DFT results

Formula	Space group	Case	Method	Remark	Surface energy γ [J/m²]
(11-20)-oriented HfTiNi2Si2 surface	#160	6.0 Å film	DFT-LDA	doubtful: it includes the strain energy of another functional's geometry	2.66
ScTi2N2	Immm	(010) surface, 4.1 Å film	MACE-MPA-0 (machine-learned potential)	-	1.70
Fe3Co2Ni	P3m1	(11-20) surface, 3.7 Å film	r2SCAN meta-GGA	not the ground state	2.39
RuCo4Ni	Amm2	(110) surface, 4.3 Å film	r2SCAN meta-GGA	-	2.57
(101)-oriented CoCuSn4 surface	#123	3.6 Å film	PET-OMat-S (machine-learned potential)	-	0.56
(010)-oriented SrAuSbTe3 surface	#11	11.0 Å film	MACE-MPA-0 (machine-learned potential)	-	0.31
(100)-oriented HfWS4 surface	#4	11.3 Å film	r2SCAN meta-GGA	doubtful: it includes the strain energy of another functional's geometry	0.64
potassium azide (KN3)	#166	(11-20) slab, 4.1 Å film	optB88-vdW	-	0.27